Calculated properties

ScTi3N4 in Cmmm, dilute Ru solute
functional: r2SCAN meta-GGA
heat of solution of Ru: 1.63 eV
heat of solution of Ru at saturation: 1.63 eV
change of volume by one atom of Ru: 0.1 Å³